We ran DD-PBE0 on one excess H2O in molecular or dissociated (2 OH) form in a-InGaZnO4 with its density lowered to 5.24 g/cm³ (at a site beside a void where it rests at charge 0 as two hydroxyls, with O bonded to Zn at 2.04 Å, In at 2.21 Å, Zn at 2.27 Å, and O bonded to Zn at 1.98 Å, In at 2.15 Å) (remark: a learned potential made the glass; not checked against measurements, and a related check on crystals missed; one site in one model) and found that its energy as two hydroxyls less that as the whole molecule is -0.52 eV.